crystal  space group  functional  result
BaHg2Rb2Se4  C2/m, monoclinic  r2SCAN+rVV10  hole mass (along c) 0.61 m_e; hole mass (along b) 1.1 m_e; hole mass (normal to the bc plane) 49 m_e
HSeZn  C2/m, monoclinic  r2SCAN+rVV10  hole mass (along b) 0.64 m_e; hole mass (along a) 0.65 m_e